First-principles data

interstitial O in amorphous InGaZnO4 (cooled at 3 K/ps), at a site where it rests at charge 0 as a peroxide ion, with O bonded to In at 2.19 Å, In at 2.22 Å, Zn at 2.26 Å, and O bonded to Ga at 2.10 Å, Zn at 2.11 Å; HSE06 (relaxed in HSE06) (remark: a learned potential made the glass; not checked against measurements, and a related check on crystals missed; the RPA puts such levels lower in energy; one site in one model); charge-state transition level (0/-2) under the CBM: 1.08 eV